When dicobalt hexacarbonyl tert-butylacetylene adsorbed on dried amorphous SiO2, with strained, exposed Si and 1.4 free OH per nm² (coverage 0.69 per nm², intact) is calculated with r2SCAN+rVV10 (remark: this method missed its lab check; one small patch, and a learned potential made the glass; the surface is metastable, as it has a lower form), the binding energy to the surface (negative if bound) is -0.86 eV.

We ran r2SCAN+rVV10//rev-vdW-DF2 on PF3/Ru(0001) (remark: the same calculation in rev-vdW-DF2 missed its lab check) and found that its ΔE_ads (negative for stable adsorption) is -2.24 eV and its formation energy taking HF(g), PH3(g) and H2(g) as reference states is -3.64 eV.

When SiH4 adsorbed on hydroxylated α-Al2O3(0001), with 15.3 bridging OH per nm² (coverage 0.73 per nm², intact) is calculated with RPBE-D3//r2SCAN+rVV10 (remark: not checked against measurements), the binding energy to the surface (negative if bound) is -0.33 eV.

We ran ωB97M-V//r2SCAN+rVV10 on HfI4 adsorbed on hydroxylated anatase TiO2(001), with 4.7 terminal OH per nm² (coverage 0.78 per nm², intact) (remark: not checked against measurements; the real surface's reconstruction is left out) and found that its binding energy to the surface (negative if bound) is -1.82 eV.